First-principles data

Compound & Symmetry & Method & Result \\
\hline
ScTeSe & Cmcm & r²SCAN+rVV10 & elastic constant C11 83.6 GPa; elastic constant C12 30.5 GPa; elastic constant C13 25.1 GPa; elastic constant C22 81.1 GPa; elastic constant C23 20.1 GPa; elastic constant C33 134 GPa \\
Ga5Ca3 & Cmcm & r²SCAN & elastic constant C44 38.4 GPa; elastic constant C55 49.0 GPa; elastic constant C66 40.5 GPa \\